According to vdW-DF3-opt1, Ga3AlSbAs3 (space group Pmm2) (remark: doubtful: the gap is so narrow that the bands may be inverted) has a mh* (harmonic average over directions) of 0.055 m₀.
At the PBEsol level, B3PAsSb (space group P3m1) shows a mh* (harmonic average over directions) of 0.250 m₀, a Hill-averaged shear modulus GH of 114.9 GPa, a polycrystalline Young's modulus (Hill) of 267.2 GPa, a C11 of 293.5 GPa and a C12 of 54.75 GPa.
At the LDA level, CuCNSe (space group P63mc) shows a mh* (harmonic average over directions) of 0.513 m₀.
According to r²SCAN, LuZnPO (space group R-3m) has a mh* (harmonic average over directions) of 0.360 m₀.
According to optB88-vdW, Ba4SrTe5 (space group R-3m) has a mh* (harmonic average over directions) of 0.392 m₀.
At the PBEsol level, RbLiTeO4 (space group I-4) (remark: doubtful) shows a mh* (harmonic average over directions) of 4.133 m₀.
According to TASK, BNbO4 (space group F-43m) (remark: doubtful) has a mh* (harmonic average over directions) of 1.990 m₀.
According to PBEsol, ZnSiPAs (space group Cc) has a mh* (harmonic average over directions) of 0.210 m₀, a Hill-averaged shear modulus GH of 49.75 GPa, a polycrystalline Young's modulus (Hill) of 124.5 GPa, a polycrystalline Poisson's ratio ν (Hill average) of 0.252, a longitudinal acoustic velocity (polycrystalline average) of 6.010 km/s and a transverse acoustic velocity vT in polycrystalline form of 3.462 km/s.
At the PBEsol+D3 level, lead mercury zinc telluride (Pb4HgZnTe6) (space group P3m1) shows a mh* (harmonic average over directions) of 0.482 m₀.
According to PBEsol, magnesium cadmium zinc sulfide (MgCdZn2S4) (space group P3m1) has a mh* (harmonic average over directions) of 0.522 m₀, a Hill-averaged shear modulus GH of 23.32 GPa, a polycrystalline Young's modulus (Hill) of 62.66 GPa, a C11 of 97.64 GPa and a C12 of 51.75 GPa.
According to PBEsol, PtClBr3 (space group Cc) has a mh* (harmonic average over directions) of 1.651 m₀.
According to PBEsol, LiBeP (space group P63/mmc) has a mh* (harmonic average over directions) of 0.463 m₀, a Hill-averaged shear modulus GH of 46.18 GPa, a polycrystalline Young's modulus (Hill) of 109.4 GPa, a C11 of 220.4 GPa and a C12 of 54.74 GPa.
At the r²SCAN level, strontium calcium arsenide (SrCa2As2) (space group P-3m1) shows a mh* (harmonic average over directions) of 0.608 m₀.
According to SOGGA, copper aluminum gallium chloride (Cu2AlGaCl8) (space group C2) (remark: doubtful) has a mh* (harmonic average over directions) of 4.742 m₀.
According to r²SCAN, lithium silver telluride (LiAgTe) (space group Cmme) has a mh* (harmonic average over directions) of 0.540 m₀.
At the mTASK level, Sr6PbO8 (space group Fm-3m) shows a mh* (harmonic average over directions) of 5.880 m₀.
According to PBEsol, Cu2ZnSiS3Te (space group Cm) (remark: doubtful) has a mh* (harmonic average over directions) of 0.679 m₀.
According to r²SCAN+D3(BJ), Be2SSe (space group I-42d) has a mh* (harmonic average over directions) of 0.570 m₀.
According to MGGAC, cesium iridium oxide (CsIrO2) (space group R-3m) (remark: doubtful) has a mh* (harmonic average over directions) of 2.752 m₀.
According to PBEsol, Mg4Cd2TeSe5 (space group P1) has a mh* (harmonic average over directions) of 0.484 m₀, a Hill-averaged shear modulus GH of 13.95 GPa, a polycrystalline Young's modulus (Hill) of 38.03 GPa, a highest Γ-point phonon frequency of the simulation cell of 285.9 cm-1, a mixing energy relative to Mg2CdTe3 and Mg2CdSe3 in the Cmc21 structure of 7.634 meV/atom and a polycrystalline Poisson's ratio ν (Hill average) of 0.363.
At the LDA level, strontium calcium sulfide (SrCaS2) (space group R-3m) shows a mh* (harmonic average over directions) of 0.485 m₀.
According to PBEsol+D3(BJ), Li3H2F (space group P-3m1) has a mh* (harmonic average over directions) of 1.027 m₀.
At the rVV10 level, SrCdAsI (space group R-3m) shows a mh* (harmonic average over directions) of 0.265 m₀, a Hill-averaged shear modulus GH of 13.66 GPa, a polycrystalline Young's modulus (Hill) of 34.98 GPa, a C11 of 56.72 GPa and a C12 of 19.58 GPa.
According to PBEsol, silver lead bromide (AgPbBr3) (space group Pm) (remark: doubtful) has a mh* (harmonic average over directions) of 0.949 m₀.
At the TPSS level, rubidium cadmium zinc oxide (Rb2CdZn2O4) (space group C2/m) (remark: doubtful) shows a mh* (harmonic average over directions) of 1.606 m₀.
At the MS0 level, silver lead chloride (Ag2PbCl4) (space group C2/m) shows a mh* (harmonic average over directions) of 1.639 m₀.
According to r²SCAN, Hf2TiRu3Fe3Ge3 (space group Imm2) has a mh* (harmonic average over directions) of 0.203 m₀, a highest Γ-point phonon frequency of the simulation cell of 293.4 cm-1 and a mixing energy relative to TiRuFeGe and HfRuFeGe in the F-43m structure of 6.208 meV/atom.
At the r²SCAN level, calcium niobium oxide (Ca3Nb2O8) (space group R-3m) (remark: doubtful) shows a mh* (harmonic average over directions) of 1.894 m₀.
According to r²SCAN+D3(BJ)-ATM, scandium indium yttrium nitride (Sc2In2YN5) (space group R3m) has a mh* (harmonic average over directions) of 0.429 m₀.
According to PBEsol, zirconium ruthenium iron silicide (ZrRuFeSi) (space group F-43m) (remark: doubtful: the gap is so narrow that the bands may be inverted) has a mh* (harmonic average over directions) of 0.211 m₀.
At the rev-vdW-DF2 level, Ti4Pt4Ge3Si (space group Amm2) shows a mh* (harmonic average over directions) of 0.682 m₀.
According to PBEsol, Na2CaGeCl6 (space group R3) has a mh* (harmonic average over directions) of 2.688 m₀, a Hill-averaged shear modulus GH of 10.76 GPa, a polycrystalline Young's modulus (Hill) of 28.71 GPa, a C11 of 42.01 GPa and a C12 of 22.56 GPa.